DFT results

Ca4Cu4TeSSe4 (space group P-1) / MACE-MPA-0 (machine-learned potential) / ΔHf -1.10 eV per atom
NbO₆Si₂ (space group P3̄1m), -0.75% uniaxial strain along [0001] / r2SCAN meta-GGA / average lateral strain 0.184 %